Crystal; System; Method; Remark; Result
Pca2₁ ZrO2 with Ca on 6.25% and Nb on 12.5% of the cation sites; no applied stress, one quasirandom Zr26Nb4Ca2O64 supercell, single-domain homogeneous reversal, Pbcm-mediated, O crossing from one side of the cation planes to the other; r2SCAN+rVV10; "this method missed its lab check; real films switch at far lower fields"; "intrinsic coercive field from the maximum slope of the switching path, forward 13.6 MV/cm; intrinsic switching field from the maximum slope of the energy path, backward 16.4 MV/cm"
otherwise Cl-saturated Ge(001)(2×1); reaction F* + H* → HF(g) (recombinative desorption) at the two atoms of one dimer (Ge-F and Ge-H), surface supercell of 2.56 nm²; rev-vdW-DF2//r2SCAN+rVV10; not checked against measurements; "reaction energy to the separated products 1.19 eV; ΔE(ads. products), pre-desorption reaction energy 0.62 eV; E_des (product) 0.57 eV"
dangling bond on an N atom bonded to two Si, near the Si3N4–Si(001) interface; 1.6 Å into the amorphous Si3N4 from interface 1, total charge 0, reaction: N-H → bare N + H in a nearby bond; r2SCAN + transition-state theory with a kT/h prefactor; "one path at one site in one model; the bonds that change differ from those named; not checked against measurements"; "log10 of the ZPE-corrected forward rate constant in s⁻¹ at 125 °C -13.4; log10 of the ZPE-corrected forward rate constant in s⁻¹ at 400 °C -2.4"
α-cristobalite SiO2(101) with 4.9 single silanols per nm²; "reaction O-SiHMe(OEt)* + O3 → O-SiH(OEt)(OOOMe)* (oxidant's insertion; following O-H* + SiHMe(OEt)2 → O-SiHMe(OEt)* + EtOH; the grafted Si is bonded to one O of the surface), 1.63 nm² cell"; HSE06-D3(BJ)//r2SCAN+rVV10; not checked against measurements; "energy of adsorption before reaction, with negative values for bound states -0.18 eV; reaction energy relative to the separated reactants -2.83 eV; best-site reaction energy, separated reactants to product (best of the sites found) -2.91 eV"